| Formula | Case | Method | Remark | Result |
|---|---|---|---|---|
| O vacancy occupied by a single H atom in a-InGaZnO4 | Fermi energy set to the CBM, with respect to ½O2 and ½H2 | DD-PBE0 | a learned potential made the glass; not checked against measurements; some of its traps are shallow in r2SCAN, and may ionise in a larger cell | σ(E_f) over sites, q = -1 0.46 eV |
| vacant O site in amorphous In–Ga oxide (In:Ga = 1:2) | Fermi energy at E_C, chemical potential set by ½O2 | DD-PBE0 | a learned potential made the glass; not checked against measurements; some of its traps are shallow in r2SCAN, and may ionise in a larger cell | σ(E_f) over sites, q = 0 0.40 eV |